Formula & Symmetry & Case & Functional & Remark & Result \\
\hline
HfZrO4 & Pc & Rh_Hf, polar orthorhombic phase, Hf and Zr in alternate (001) planes, charge -2, spin 1/2, about C1 symmetry, nucleus: Hf with 7 O at 2.07 to 2.24 Å, 3.55 Å from the atom with the most spin & r2SCAN on HSE06 geometries & - & integrated spin magnetization in the atom's Voronoi volume 0.000 electrons \\
4H-SiC & - & Mg_Si–F_C pair, 4H polytype, charge 0, spin 1/2, on the hexagonal site of C and the quasi-cubic site of Si, about C1 symmetry, nucleus: Si with 4 C at 1.87 to 1.89 Å, 2.92 Å from the atom with the most spin & DD-PBE0 on HSE06 geometries & this charge is never the stable one & integrated spin magnetization in the atom's Voronoi volume 0.023 electrons \\
monoclinic HfO2 & P21/c & La on Hf's site next to Sn on Hf's site, charge 0, spin 1/2, about C1 symmetry, nucleus: Hf with 7 O at 2.03 to 2.21 Å, 2.18 Å from the atom with the most spin & HSE & - & integrated spin magnetization in the atom's Voronoi volume -0.006 electrons; p contribution to the site's PAW-sphere spin magnetisation -0.001 electrons; atomic d spin population ρ_d (PAW sphere) -0.006 electrons \\
β-Si3N4 & P63/m & interstitial Ag, charge -2, spin 1/2, about Cs symmetry, nucleus: Si with 4 N at 1.80 to 1.92 Å and 1 Si at 2.37 Å, with the most spin, mean of 2 alike & r2SCAN on HSE06 geometries & this charge is never the stable one & integrated spin magnetization in the atom's Voronoi volume 0.193 electrons \\
zinc-blende SiGe & F-43m & Ga on Si's site next to a vacancy of Si, an ordered alloy, charge 0, spin 1/2, about C1 symmetry, nucleus: Si with 4 Ge at 2.39 to 2.43 Å, 5.95 Å from the atom with the most spin & r2SCAN on HSE06 geometries & - & integrated spin magnetization in the atom's Voronoi volume 0.040 electrons \\
Ge & - & N_Ge–C_Ge pair, at the measured lattice, charge -2, spin 1/2, about C1 symmetry, nucleus: Ge with 4 Ge at 2.45 to 2.48 Å, 4.32 Å from the atom with the most spin & DD-PBE0 on HSE06 geometries & probably depends on the cell's size & integrated spin magnetization in the atom's Voronoi volume 0.033 electrons \\
α-quartz SiO2 & P3221 & Zr on Si's site next to Zr on Si's site, charge -1, spin 1/2, about C1 symmetry, nucleus: Si with 4 O at 1.58 to 1.63 Å, 5.15 Å from the atom with the most spin & DD-PBE0 on HSE06 geometries & a lower, rearranged state exists & integrated spin magnetization in the atom's Voronoi volume 0.004 electrons \\
AlN & - & Sc_Al–Hf_Al pair, charge 0, spin 1/2, about C1 symmetry, nucleus: Sc with 4 N at 2.05 to 2.11 Å, part of the defect and with the most spin & r2SCAN on HSE06 geometries & - & integrated spin magnetization in the atom's Voronoi volume 0.301 electrons \\
hexagonal La2O3 & P-3m1 & O_i–Si_La pair, charge +2, spin 1/2, about Cs symmetry, nucleus: La with 8 O at 2.31 to 3.20 Å, 2.59 Å from the atom with the most spin, mean of 2 alike & DD-PBE0 on HSE06 geometries & - & integrated spin magnetization in the atom's Voronoi volume -0.001 electrons \\
diamond cubic Si & Fd-3m & Al on Si's site next to Te on Si's site, charge 0, spin 1/2, about C3v symmetry, nucleus: Si with 4 Si at 2.35 to 2.36 Å, 3.64 Å from the atom with the most spin, mean of 6 alike & r2SCAN on HSE06 geometries & the cell is far too small for this state & integrated spin magnetization in the atom's Voronoi volume 0.011 electrons \\
GaN & - & Mn_Ga–In_Ga pair, charge +1, spin 3/2, about C1 symmetry, nucleus: Mn with 4 N at 1.86 to 1.93 Å, part of the defect and with the most spin & DD-PBE0 on HSE06 geometries & - & integrated spin magnetization in the atom's Voronoi volume 2.981 electrons \\
zinc-blende GaP & F-43m & Au on Ga's site, charge -1, spin 1/2, about Cs symmetry, nucleus: Ga with 4 P at 2.35 to 2.38 Å, 5.87 Å from the atom with the most spin, mean of 2 alike & HSE & - & integrated spin magnetization in the atom's Voronoi volume 0.018 electrons; s-projected spin magnetization within the atom's PAW sphere 0.002 electrons; p contribution to the site's PAW-sphere spin magnetisation 0.010 electrons; atomic d spin population ρ_d (PAW sphere) 0.006 electrons \\
anatase TiO2 & I41/amd & Ni on Ti's site, charge +1, spin 1/2, about Cs symmetry, nucleus: Ni with 6 O at 1.84 to 1.88 Å, part of the defect, 1.84 Å from the atom with the most spin & HSE & a lower, rearranged state exists & integrated spin magnetization in the atom's Voronoi volume -0.022 electrons; s-projected spin magnetization within the atom's PAW sphere -0.003 electrons; p contribution to the site's PAW-sphere spin magnetisation -0.005 electrons; atomic d spin population ρ_d (PAW sphere) -0.018 electrons \\
HfSiO4 & I41/amd & Sn on Hf's site, charge +1, spin 1/2, about C1 symmetry, nucleus: Sn with 7 O at 2.04 to 2.22 Å, part of the defect, 2.81 Å from the atom with the most spin & r2SCAN on HSE06 geometries & - & integrated spin magnetization in the atom's Voronoi volume -0.002 electrons \\
cubic diamond (C) & - & v_C–Ge_C pair, charge +1, spin 1/2, about C2h symmetry, nucleus: C with 3 C at 1.51 to 1.53 Å and 1 Ge at 2.02 Å, with the most spin, mean of 2 alike & r2SCAN on HSE06 geometries & - & integrated spin magnetization in the atom's Voronoi volume 0.212 electrons \\